Calculated properties

hafnium zirconium platinum telluride (HfZrPtTe6) [P3m1, #156], neutral V_Te (site 5 of 6), 36-atom cell, μ_i = μ_i(pure element) by optB88-vdW (remark: doubtful: it includes the strain energy of another functional's geometry) => defect formation energy 1.67 eV
Mg3CdS4 [P-43m], Tl substituting for Cd, 1 in 8 by r²SCAN => total spin moment per cell 1 Bohr magnetons, maximum site-projected spin moment 0.219 Bohr magnetons
Hg4S2SeTe [I-42m], neutral S vacancy, 32-atom cell, from the pure elements by vdW-DF2 (remark: doubtful: it includes the strain energy of another functional's geometry) => defect formation energy 1.78 eV
rubidium beryllium arsenide (RbBe4As3) [C2/m, #12] by CAM-B3LYP => calculated bandgap 3.69 eV
scandium hafnium nitride (ScHfN) [P3m1, #156] by vdW-DF-cx => density of states N(E) averaged over approximately E_F ± 0.4 eV 0.727 states/eV per atom
Ca2CoCuN2 [Pmmm] by r²SCAN => maximum site-projected spin moment 1.445 Bohr magnetons
TaW8 [I4/mmm] by TM => calculated bandgap 0.00 eV
hafnium titanium tin sulfide (HfTiSnS6) [Cm, #8] by HISS => CBM effective mass 0.58 m_e
thallium nickel gallium fluoride (TlNiGaF6) [P312, #149] by PET-OMat-S (machine-learned potential) (remark: without LO-TO splitting) => highest phonon wavenumber at q = 0 (without LO–TO splitting) 481 1/cm
beta-PbO2, (001) surface plane, 6.8 Å slab by SCAN (remark: doubtful: it includes the strain energy of another functional's geometry) => γ_surf 1.38 J/m2
palladium germanide (Pd7Ge) [Fm-3m, #225], neutral V_Ge, Pd-rich limit, 32-atom supercell by vdW-DF2 => defect formation energy 0.81 eV
intermetallic Co2Ag3Cu [P3m1, #156] by r²SCAN => volume 14.4 A^3/atom
ordered AlAs0.875Sb0.125 [Cm, #8] by PBEsol+D3(BJ) => calculated widest band gap in the vicinity of the Fermi level 0.974 eV, calculated electronic gap between occupied and empty levels 0.974 eV
lanthanum zinc platinum oxide (La2ZnPtO6) [P2_1/c, #14] by r²SCAN (remark: doubtful) => CBM effective mass 1.16 m_e
intermetallic Co4ZnGa3 [R-3m, #166], (11-20) surface plane, 4.0 Å slab by HSE06 (remark: doubtful: the cells may be in different spin or electronic states, so their differences needn't come from the stated change) => density of states N(E) averaged over approximately E_F ± 0.2 eV 0.256 states/eV per atom
intermetallic Zr3Ir2AuAl3 [P-62m, #189] by PBEsol => lowest optical phonon frequency at Γ (imaginary shown as negative) 97.47 1/cm